HSE06 gives Y in an interstitial position in diamond cubic silicon (space group Fd-3m, no. 227) (charge 0, spin 3/2, about Td symmetry, nucleus: Si with 4 Si at 2.33 to 2.50 Å and 1 Y at 2.84 Å, 2.84 Å from the atom with the most spin, mean of 6 alike) (remark: the ground state is unsure; probably depends on the cell's size; the isotropic part lacks core polarization) a ²⁹Si isotropic hyperfine coupling constant of 0.38 MHz and a ²⁹Si anisotropic hyperfine parameter b (with A∥ = a + 2b) of -2.72 MHz.

DD-PBE0 on HSE06 geometries predicts that the P–P complex (P(Si)–P(Si)) in β-silicon nitride (charge -1, spin 1/2, about C1 symmetry, nucleus: Si with 4 N at 1.73 to 1.76 Å, 2.99 Å from the atom with the most spin) (remark: this charge is never the stable one; the isotropic part lacks core polarization) has a ²⁹Si isotropic hyperfine coupling constant of -33.8 MHz and a ²⁹Si anisotropic hyperfine parameter b (with A∥ = a + 2b) of -1.64 MHz.